First-principles data

Crystal	Space group	System	Functional	Remark	top zone-centre optical mode [1/cm]
Ta4N3	I4/mmm	+2.4% uniaxial strain along [001]	DFT (PBEsol)	without LO-TO splitting	572
D022 VPt3	-	(100) plane strained biaxially by +2%	MACE-MPA-0 (machine-learned potential)	without LO-TO splitting	161